{"formula": "MgCp2 adsorbed on Si(110), with one H on each top Si atom", "case": "coverage 0.80 per nm², intact", "xc": "rev-vdW-DF2//r2SCAN+rVV10", "remark": "not checked against measurements", "adsorption energy (negative if bound) [eV]": -0.39}
{"formula": "SiHCl3 adsorbed on α-cristobalite SiO2(101) with 2.4 OSiMe3 and 2.4 OH per nm²", "case": "coverage 0.61 per nm², intact", "xc": "rev-vdW-DF2//r2SCAN+rVV10", "remark": "not checked against measurements; one of several forms of this termination", "adsorption energy (negative if bound) [eV]": -0.35}
{"formula": "SiCl4 adsorbed on chlorinated α-Al2O3(0001), with 5.1 terminal Cl and 5.1 bridging OH per nm²", "case": "coverage 0.73 per nm², intact", "xc": "r2SCAN+rVV10", "remark": "not checked against measurements", "adsorption energy (negative if bound) [eV]": -0.23}
{"formula": "HfCl4 on fluorinated monoclinic HfO2(-111) with 18.3 F/nm²", "case": "coverage 0.76 per nm², intact", "xc": "ωB97M-V//r2SCAN+rVV10", "remark": "not checked against measurements; partly dissociated, with a bond stretched by over 18%; the surface is metastable, as it has a lower form; a bond of the surface opens", "adsorption energy (negative if bound) [eV]": -1.14}
{"formula": "Ru(PhEt)(chd) adsorbed on Ru(0001)", "case": "PhEt: ethylbenzene, chd: 1,3-cyclohexadiene", "xc": "r2SCAN+rVV10//rev-vdW-DF2", "remark": "the same calculation in rev-vdW-DF2 missed its lab check", "adsorption energy (negative if bound) [eV]": -2.39, "formation energy (against Ru(s), CH4(g) and H2(g)) [eV]": 14.28}
{"formula": "MoO2Br2 on Br-precovered Mo(110) (3.6 Br/nm²)", "case": "1.12 nm² cell", "xc": "RPBE//rev-vdW-DF2", "remark": "the same calculation in rev-vdW-DF2 missed its lab check on clean surfaces; the layer rearranges into a higher form than its reference, and a lower one may exist; it may split as it lands", "adsorption energy (negative if bound) [eV]": -2.41, "change in adsorption energy from the clean surface (positive if weaker) [eV]": 0.89}
{"formula": "H2 on I-precovered Ir(111) (5.8 I/nm²)", "case": "1.03 nm² cell", "xc": "RPBE//rev-vdW-DF2", "remark": "the same calculation in rev-vdW-DF2 missed its lab check on clean surfaces; an adsorbed state may be short-lived; only a state on top of the layer, and a chemisorbed one may have been missed", "adsorption energy (negative if bound) [eV]": 0.04}
{"formula": "Si(OEt)4 adsorbed on bare Co(0001)", "case": "coverage 0.68 per nm², intact", "xc": "rev-vdW-DF2", "remark": "the same calculation in r2SCAN+rVV10 missed its lab check", "adsorption energy (negative if bound) [eV]": -1.25}
{"formula": "SiF4 on hydroxylated hexagonal La2O3(0001) at 10.0 OH nm⁻²", "case": "coverage 0.83 per nm², intact", "xc": "r2SCAN+rVV10", "remark": "not checked against measurements; one of several forms of this termination; the surface is metastable, as it has a lower form; a bond of the surface opens", "adsorption energy (negative if bound) [eV]": -2.55}
{"formula": "CO adsorbed on β-Si3N4(0001) with 6.0 NH2 and 6.0 NH per nm²", "case": "coverage 0.67 per nm², intact", "xc": "r2SCAN+rVV10", "remark": "not checked against measurements; at best metastable, as a reacted form is lower in r2SCAN+rVV10", "adsorption energy (negative if bound) [eV]": -0.17}